Simulation summary

La2CoPdC (#123), neutral point defect Vac_La, cell size N_atoms = 30; r²SCAN; D(E) averaged from about 0.4 eV below to about 0.4 eV above E_F 0.517 states/eV per atom
MgTi5 (P-6m2), neutral Ti-on-Mg antisite, 24-atom cell; vdW-DF3-opt2; D(E) averaged from about 0.4 eV below to about 0.4 eV above E_F 1.232 states/eV per atom
SrCa4Au2 (#11); r²SCAN; D(E) averaged from about 0.4 eV below to about 0.4 eV above E_F 0.783 states/eV per atom
Y3IrRhPtZn3 (#143); r²SCAN; D(E) averaged from about 0.4 eV below to about 0.4 eV above E_F 0.533 states/eV per atom
MgMnPd14 (#123), neutral point defect Vac_Pd (site 1 of 5), cell size N_atoms = 32; PBEsol; D(E) averaged from about 0.4 eV below to about 0.4 eV above E_F 1.181 states/eV per atom; spin polarisation of the electronic states near the Fermi level 1.42 %; largest single-site spin moment (m_max) 3.976 μ_B
TaMoS3Te (#6), point defect As_S (site 1 of 6), 1 out of 12; vdW-DF3-opt2; D(E) averaged from about 0.4 eV below to about 0.4 eV above E_F 0.542 states/eV per atom
Y3Se2 (#164), point defect S_Se, 1 out of 14; r²SCAN; D(E) averaged from about 0.4 eV below to about 0.4 eV above E_F 0.673 states/eV per atom
Sr3Zn3Ga (P-1), Hg substituting for Zn (next to 2 Zn), 1 in 12; HSE06; D(E) averaged from about 0.4 eV below to about 0.4 eV above E_F 0.544 states/eV per atom
corundum-type vanadium sesquioxide; r²SCAN; D(E) averaged from about 0.4 eV below to about 0.4 eV above E_F 0.483 states/eV per atom; spin polarisation of the electronic states near the Fermi level 99.30 %; largest single-site spin moment (m_max) 1.903 μ_B [measured: ordered moment 1.2 μB (for V)]
HfPtSi (#11); HSE06; D(E) averaged from about 0.4 eV below to about 0.4 eV above E_F 0.182 states/eV per atom
Co3Sn2 (C2/m), Sb substituting for Sn (6-fold site), 1 in 12; PBEsol (remark: doubtful: it relaxed to a cell whose proportions differ from the given one's by over 8%); D(E) averaged from about 0.4 eV below to about 0.4 eV above E_F 1.296 states/eV per atom; spin polarisation of the electronic states near the Fermi level -26.72 %; total spin magnetic moment of the cell 5.856 μ_B; largest single-site spin moment (m_max) 0.552 μ_B
Ta2WVS8 (#44); r2SCAN+D3(BJ); D(E) averaged from about 0.4 eV below to about 0.4 eV above E_F 0.509 states/eV per atom
Pt2Cu2Al (#166), neutral point defect Vac_Al, cell size N_atoms = 35; MS-B86bl; D(E) averaged from about 0.4 eV below to about 0.4 eV above E_F 0.552 states/eV per atom
Hf2Zr2N3 (#2), neutral point defect Vac_N (next to 3 Hf and 3 Zr), cell size N_atoms = 28; PBEsol; D(E) averaged from about 0.4 eV below to about 0.4 eV above E_F 0.412 states/eV per atom
D022 niobium trialuminide, point defect In_Al (site 2 of 2), In doping level: 3.7%; r²SCAN; D(E) averaged from about 0.4 eV below to about 0.4 eV above E_F 0.163 states/eV per atom
La3Pt9AlB2 (#164); r²SCAN; D(E) averaged from about 0.4 eV below to about 0.4 eV above E_F 0.311 states/eV per atom